[DD-r²SCAN] monoclinic gallium oxide, V_Ga–Hf_Ga complex, on Ga bonded to 4 O at 1.84 Å on average and Ga bonded to 4 O at 1.84 Å on average, magnetization 2 μB per cell at charge +2 and 1 μB per cell at charge +1 (remark: one charge is never the lowest (negative U); the pair isn't bound at some charges): transition level above valence band (+2/+1) = 1.98 eV, transition level below conduction band (+2/+1) = 3.56 eV
[DD-r²SCAN] silicon (Si), Sn_Si–Se_Si complex, net magnetization 1 μB (q = +1), 0 μB (q = 0): transition level above valence band (+1/0) = 0.91 eV, transition level below conduction band (+1/0) = 0.24 eV
[HSE06] 4H-silicon carbide, O_i–Ti_Si complex, most favourable atomic arrangement for each defect charge (remark: not checked against measurements): transition level above valence band (0/-2) = 2.58 eV, pressure coefficient of the transition level's height above the valence band (0/-2) = 0 meV/GPa, pressure coefficient of the transition level's depth below the conduction band (0/-2) = 2 meV/GPa
[r2SCAN] gallium arsenide (GaAs), H_i–Se_As complex, total spin moment of 0 μB in the +2 charge state and 1 μB in the +1 charge state, with a metastable structure in the +1 charge state (remark: one charge is never the lowest (negative U); the pair isn't bound at some charges; this method missed its lab check): transition level above valence band (+2/+1) = 0.70 eV, transition level below conduction band (+2/+1) = 0.26 eV
[HSE06] wurtzite CdSe (space group P63mc), Pb on Cd's site (remark: spin-orbit coupling matters here, and is left out): transition level above valence band (+1/0) = 0.67 eV, transition level below conduction band (+1/0) = 0.91 eV
[r2SCAN] corundum (alumina), W_i, total spin moment of 1 μB in the +3 charge state and 2 μB in the +2 charge state, with a metastable structure in the +3 charge state (remark: one charge is never the lowest (negative U); the same atoms are lower as another defect; this method missed its lab check): transition level above valence band (+3/+2) = 2.36 eV, transition level below conduction band (+3/+2) = 4.79 eV
[HSE06] orthorhombic disilicon dinitride oxide (Si2ON2) (space group Cmc2_1), Al_i (remark: a lower state may be missing; a charge may not be stable; the host's gap may be too narrow; this method missed its lab check): transition level above valence band (-2/-3) = 5.52 eV, transition level below conduction band (-2/-3) = 1.07 eV
[r2SCAN] monoclinic hafnium oxide, W_Hf–Al_Hf complex, most favourable atomic arrangement for each defect charge (remark: its two charges lie on unlike sites or axes; not checked against measurements): transition level above valence band (0/-1) = 3.18 eV, pressure coefficient of the transition level's height above the valence band (0/-1) = 17 meV/GPa, pressure coefficient of the transition level's depth below the conduction band (0/-1) = -11 meV/GPa
[HSE06] zinc-blende ZnS (space group F-43m), interstitial C (remark: a lower state may be missing; a charge may not be stable; the host's gap may be too narrow; this method missed its lab check): transition level above valence band (+3/+2) = 0.50 eV, transition level below conduction band (+3/+2) = 2.88 eV, transition level above valence band (+2/+1) = 0.68 eV, transition level below conduction band (+2/+1) = 2.70 eV
[HSE06] monoclinic zirconia, Nb_Zr–C_O complex, most favourable atomic arrangement for each defect charge (remark: not checked against measurements): transition level above valence band (-1/-2) = 4.85 eV, pressure coefficient of the transition level's height above the valence band (-1/-2) = 20 meV/GPa, pressure coefficient of the transition level's depth below the conduction band (-1/-2) = -23 meV/GPa
[G0W0@r²SCAN + r²SCAN relaxation energies] zircon-type ZrSiO4, Pd_Si (remark: less sure for a partly filled d or f shell; the host's gap may be too narrow; not converged with the cell's size; not checked against measurements): transition level above valence band (+1/0) = 1.62 eV, transition level above valence band (0/-1) = 2.51 eV, transition level above valence band (-1/-2) = 3.95 eV, transition level above valence band (-2/-3) = 5.17 eV
[r²SCAN with HSE06 band edges] rhombohedral BaTiO3 (space group R3m), interstitial Mo (remark: a lower state may be missing; less sure for a partly filled d or f shell; the host's gap is unsure): transition level above valence band (+2/+1) = 2.98 eV, transition level below conduction band (+2/+1) = 0.98 eV, transition level above valence band (+1/0) = 3.73 eV, transition level below conduction band (+1/0) = 0.23 eV
[G0W0@r²SCAN + r²SCAN relaxation energies] ordered Hf0.5Zr0.5O2 (space group P-1), Pt_Zr, ordered phase of the alloy (remark: spin-orbit coupling matters here, and is left out; less sure for a partly filled d or f shell; the host's gap may be too narrow; not converged with the cell's size; not checked against measurements): transition level above valence band (+1/0) = 0.70 eV, transition level above valence band (0/-2) = 2.97 eV
[r²SCAN with HSE06 band edges] orthorhombic ordered Mg0.5Zn0.5O (space group Pmc2_1), C_O, ordered alloy, substitution at a 2a site surrounded by 2 magnesium and 2 zinc atoms, on average 1.98 Å away (remark: the host's gap may be too narrow): transition level above valence band (+2/0) = 1.92 eV, transition level below conduction band (+2/0) = 1.95 eV, transition level above valence band (0/-1) = 3.22 eV, transition level below conduction band (0/-1) = 0.64 eV
[HSE06 + a hydrogenic model with r²SCAN's band mass] tetragonal ordered Ga0.5Al0.5Sb (space group P-4m2), B_Sb, ordered phase of the alloy (remark: spin-orbit coupling matters here, and is left out): transition level above valence band (0/-1) = 0.02 eV, transition level below conduction band (0/-1) = 1.07 eV, transition level above valence band (-1/-2) = 0.09 eV, transition level below conduction band (-1/-2) = 1.01 eV
[r2SCAN] rutile tin dioxide (space group P4_2/mnm), Si_Sn, net magnetization 1 μB (q = +1), 0 μB (q = 0) (remark: one charge would lose its carrier to a band; this method missed its lab check): transition level above valence band (+1/0) = -0.10 eV, transition level below conduction band (+1/0) = 1.87 eV
[r²SCAN with HSE06 band edges] MgAl2O4 spinel (space group Fd-3m), Bi on Al's site (remark: spin-orbit coupling matters here, and is left out; the host's gap may be too narrow): transition level above valence band (+1/0) = 2.70 eV, transition level below conduction band (+1/0) = 4.48 eV
[DD-r²SCAN] cubic boron arsenide, Ni_B, most favourable atomic arrangement for each defect charge (remark: not checked against measurements): transition level above valence band (-1/-2) = 1.67 eV, pressure coefficient of the transition level's height above the valence band (-1/-2) = -3 meV/GPa, pressure coefficient of the transition level's depth below the conduction band (-1/-2) = -3 meV/GPa
[r²SCAN with HSE06 band edges] MgZn7Se8 (space group F-43m), interstitial Mo, an ordered alloy (remark: a lower state may be missing; less sure for a partly filled d or f shell; the host's gap may be too narrow): transition level above valence band (+2/+1) = 1.38 eV, transition level below conduction band (+2/+1) = 1.11 eV, transition level above valence band (+1/0) = 2.17 eV, transition level below conduction band (+1/0) = 0.33 eV
[HSE06] ferroelectric lithium niobate, vanadium atom occupying a Li lattice site (remark: less sure for a partly filled d or f shell; the host's gap is unsure; this method missed its lab check): transition level above valence band (+4/+3) = 2.06 eV, transition level below conduction band (+4/+3) = 3.07 eV, transition level above valence band (+3/+2) = 2.66 eV, transition level below conduction band (+3/+2) = 2.47 eV, transition level above valence band (+2/+1) = 3.87 eV, transition level below conduction band (+2/+1) = 1.26 eV
[dielectric-dependent range-separated hybrid r²SCAN] an adatom of H on free-standing monolayer TiS3 (remark: depends on the cell's size; the same atoms are lower as another defect; such values missed their lab check): transition level above valence band (+1/0) = 0.84 eV, transition level below conduction band (+1/0) = 0.67 eV, transition level relative to the vacuum level (+1/0) = -5.19 eV
[r²SCAN+rVV10 with HSE06 band edges] cubic ordered Mg0.75Cd0.25Te (space group P-43m), As_i, ordered phase of the alloy (remark: a lower state may be missing; spin-orbit coupling matters here, and is left out; a charge may not be stable; the host's gap may be too narrow): transition level above valence band (+1/0) = 1.38 eV, transition level below conduction band (+1/0) = 1.37 eV, transition level above valence band (0/-1) = 1.45 eV, transition level below conduction band (0/-1) = 1.31 eV
[HSE06] MgO (space group Fm-3m), B on Mg's site, net spin 1 μB at charge 0 and 0 μB at charge -1: transition level above valence band (0/-1) = 6.21 eV, transition level below conduction band (0/-1) = 0.33 eV
[DD-RSH-CAM] indium nitride (InN), Cd_In (remark: an unsure finite-size correction; not converged with the cell's size; this method missed its lab check): transition level above valence band (+1/0) = 0.13 eV, transition level below conduction band (+1/0) = 0.55 eV